KTlBi2S4 in #10
functional: r2SCAN
electron density-of-states effective mass: 0.25 m0
effective electron mass m_n* in the direction of lowest mass: 0.19 m0
largest principal value of the conduction-band effective mass tensor: 0.46 m0
energy separation to the next conduction band at the CBM: 0.58 eV
hole DOS mass: 0.26 m0
effective hole mass m_h* along the direction of smallest mass: 0.26 m0

beryllium bromide in #137
functional: rev-vdW-DF2
calculated band gap E_g: 4.06 eV